## orthorhombic LaY2In2 (Cmcm)
r²SCAN results
reflectance (450 nm): 57 %
reflectance (550 nm): 57 %
reflectance (633 nm): 61 %
reflectance (650 nm): 61 %

## orthorhombic SrZnGaAl2 (Imm2)
r²SCAN results
reflectance (450 nm): 55 %
reflectance (550 nm): 58 %
reflectance (633 nm): 55 %
reflectance (650 nm): 55 %

## monoclinic Sr3Ag2Zn2 (C2/m)
r²SCAN results
reflectance (450 nm): 61 %
reflectance (550 nm): 66 %
reflectance (633 nm): 68 %
reflectance (650 nm): 67 %

## cubic SrPdGe (P213)
r²SCAN results
reflectance (450 nm): 50 %
reflectance (550 nm): 52 %
reflectance (633 nm): 50 %
reflectance (650 nm): 51 %

## tetragonal Y4Ni2Pd (I-42d)
r²SCAN results
reflectance (450 nm): 56 %
reflectance (550 nm): 54 %
reflectance (633 nm): 59 %
reflectance (650 nm): 60 %

## monoclinic Hf6GeAs3P2 (C2/m)
r²SCAN results
reflectance (450 nm): 42 %
reflectance (550 nm): 43 %
reflectance (633 nm): 45 %
reflectance (650 nm): 46 %

## tetragonal LaPt2CuAl (I-4m2)
r²SCAN results
reflectance (450 nm): 50 %
reflectance (550 nm): 50 %
reflectance (633 nm): 54 %
reflectance (650 nm): 55 %

## tetragonal Ba2InO4 (I4/mmm)
r²SCAN results
reflectance (450 nm): 13 %
reflectance (550 nm): 9 %
reflectance (633 nm): 19 %
reflectance (650 nm): 20 %

## tetragonal Sc3AuZn2 (P4/mmm)
r²SCAN results
reflectance (450 nm): 40 %
reflectance (550 nm): 46 %
reflectance (633 nm): 48 %
reflectance (650 nm): 48 %

## trigonal TiSnS2 (P3m1)
r2SCAN+rVV10 results
reflectance (450 nm): 42 %
reflectance (550 nm): 51 %
reflectance (633 nm): 53 %
reflectance (650 nm): 52 %

## monoclinic Mg2Pd2Zn3 (C2/m)
r²SCAN results
reflectance (450 nm): 55 %
reflectance (550 nm): 58 %
reflectance (633 nm): 62 %
reflectance (650 nm): 62 %

## monoclinic NiAl (C2/m)
r²SCAN results
reflectance (450 nm): 43 %
reflectance (550 nm): 40 %
reflectance (633 nm): 44 %
reflectance (650 nm): 46 %

## tetragonal LaNiP2 (I-4m2)
r²SCAN results
reflectance (450 nm): 41 %
reflectance (550 nm): 36 %
reflectance (633 nm): 38 %
reflectance (650 nm): 37 %

## LaMg8Ir4 (I4/mmm)
r²SCAN results
reflectance (450 nm): 46 %
reflectance (550 nm): 49 %
reflectance (633 nm): 47 %
reflectance (650 nm): 48 %

## tetragonal BaAgAu2Sn (I-4m2)
r²SCAN results
reflectance (450 nm): 49 %
reflectance (550 nm): 63 %
reflectance (633 nm): 64 %
reflectance (650 nm): 63 %

## B19 MoIr
r²SCAN results
reflectance (450 nm): 62 %
reflectance (550 nm): 58 %
reflectance (633 nm): 54 %
reflectance (650 nm): 53 %